Simulation summary

| Crystal | Case | Method | Remark | Standard free energy change ΔG° at 25 °C [kJ mol⁻¹] |
|---|---|---|---|---|
| the aqueous conversion of [NbO(OH)3(H2O)2] (distorted octahedral, singlet) to [NbO(OH)3] (tetrahedral, singlet) | balanced by liquid water | PBE0-D3(BJ)/SMD//B3LYP-D4 with no outer waters | not checked against measurements | -12.2 |
| aqueous conversion of [Sn(HPO4)(OH)4(H2O)]²⁻ (octahedral, singlet, ligand bound by 1 phosphoryl O, protonated at phosphoryl O) to [Sn(HPO4)(OH)4]²⁻ (octahedral, singlet, ligand bound by 2 phosphoryl O, protonated at phosphoryl O) | balanced by liquid water; ligand, in any protonation state: phosphate | r2SCAN-D4/SMD//B3LYP-D4 with no outer waters | not checked against measurements | 11.1 |
| aqueous conversion of [Zr(O2)2(H2O)4] (distorted dodecahedral, singlet, ligand bound by 4 O) to [Zr(HO2)(O2)(OH)(H2O)3] (dodecahedral, singlet, ligand bound by 3 O and 1 OH, protonated at coordinated O) | balanced by liquid water; ligand, in any protonation state: peroxide | LC-ωPBE-D3(BJ)/SMD//B3LYP-D4 with no outer waters | not checked against measurements | 1.3 |
| aqueous conversion of [Ca(C2H4O7P2)(H2O)4]²⁻ (distorted pentagonal bipyramidal, singlet, ligand bound by 3 phosphoryl O, protonated at alcohol O) to [Ca(C2H4O7P2)(H2O)5]²⁻ (pentagonal bipyramidal, singlet, ligand bound by 2 phosphoryl O, protonated at alcohol O) | balanced by liquid water; ligand, in any protonation state: 1-hydroxyethane-1,1-diphosphonate | ωB97M-V/SMD//B3LYP-D4 with no outer waters | not checked against measurements | 6.1 |